DFT results

| compound | symmetry | case | observed | theory | remark | ionization energy [eV] |
|---|---|---|---|---|---|---|
| PtSe2 (platinum diselenide) | - | 2D slab | - | DFT (PBEsol) | - | 5.7 |
| Mo2TeSSe2 | - | 2D slab | - | HSE06@PBE | - | 5.3 |
| rhombohedral GaInPAs | R3m, #160 | (11-20) slab, d_slab = 6.2 Å | - | SCAN | - | 5.3 |
| A-type scandium oxide | - | (0001) slab, d_slab = 5.5 Å | - | DFT (PBEsol) | - | 7.1 |
| hexagonal BP (boron phosphide) | P63/mmc, #194 | 2D slab, 1L | - | HSEsol | - | 5.4 |
| hafnon (hafnium silicate) | - | (110) slab, d_slab = 9.3 Å | - | r2SCAN meta-GGA | - | 8.3 |
| anatase (titanium dioxide) | - | (110) slab, d_slab = 5.3 Å | TiO2 (anatase, I41/amd): ionisation energy 7.3 eV (valence band maximum relative to vacuum) | PBEsol+U | - | 7.0 |
| K2PtC2 | P-3m1 | (11-20) surface, 10.4 Å film | - | HSE06@PBE | - | 3.0 |
| monoclinic Ge2SiN4 | P21/m, #11 | (010) slab, d_slab = 7.6 Å | - | HSE06@PBE | - | 6.8 |
| CsNiCl3-type cesium cadmium bromide | - | (10-10) slab, d_slab = 13.2 Å | - | HSE06@PBE | - | 6.5 |
| monoclinic Al2Sc3N5 | C2/m, #12 | (100) slab, d_slab = 13.2 Å | - | r2SCAN meta-GGA | - | 4.1 |
| zinc-blende ZnSe | F-43m | (110) surface, 8.0 Å film | ionisation energy 6.82 eV ((110) face, photothreshold) | DFT (PBE) | - | 5.7 |
| orthorhombic SnPb2SeTe2 | Imm2, #44 | (100) slab, d_slab = 6.7 Å | - | HSE06 hybrid DFT | doubtful: the step to a band edge, which was taken from another method's bands, may not hold here | 4.4 |
| hexagonal Al2CO (aluminum monoxycarbide) | P-6m2, #187 | (11-20) slab, d_slab = 5.2 Å | - | HSE06@PBE | - | 5.4 |
| SrH2 (strontium hydride) | - | slab cut parallel to the (001) plane, thickness ≈ 14 Å | - | DFT (PBE) | - | 4.2 |
| wurtzite indium nitride | P63mc, #186 | (11-20) slab, d_slab = 5.3 Å | - | DFT (PBEsol) | - | 5.3 |
| orthorhombic GeO2 (germanium dioxide) | C2221, #20 | (110) slab, d_slab = 13.2 Å | - | PBE+D3(BJ) | - | 7.0 |
| Ga2TeS | - | sheet | - | HSE06 hybrid DFT | doubtful | 5.6 |
| zinc-blende boron nitride | - | (110) slab, d_slab = 5.1 Å | - | HSE03 | - | 7.3 |
| PbZnS2 | Cm | (010) surface, 3.7 Å film | - | r2SCAN meta-GGA | - | 5.7 |
| orthorhombic Al2InP2As | Imm2, #44 | (100) slab, d_slab = 4.0 Å | - | HSE06@PBE | - | 6.1 |
| scheelite-type rubidium pertechnetate | - | (001) slab, d_slab = 13.1 Å | - | HSE06 hybrid DFT | - | 8.6 |
| triclinic Re3Se4Cl | P-1, #2 | 2D slab, 2 monolayers | - | DFT-LDA | - | 6.5 |
| AlBN2 | - | slab cut parallel to the (11-20) plane, approximately 7 Å thick, with As on the outermost N sites | - | rev-vdW-DF2 | - | 5.3 |